{"formula": "bixbyite In2O3", "case": "complex formed by Sn at the In position and an In vacancy (Sn_In–V_In), charge -1, spin 1/2, on the In site with 6 O at a mean 2.18 Å and the In site with 6 O at a mean 2.19 Å, about C1 symmetry, nucleus: In with 6 O at 2.12 to 2.23 Å, 4.7 Å from the atom with the most spin", "xc": "HSE06 hybrid DFT", "remark": "this charge is never the stable one; the isotropic part lacks core polarization", "A(¹¹⁵In) principal value (smallest in magnitude) [MHz]": -17.1, "¹¹⁵In A-tensor principal component (middle in magnitude) [MHz]": -19.9, "principal ¹¹⁵In hyperfine coupling constant of largest magnitude [MHz]": -20.2}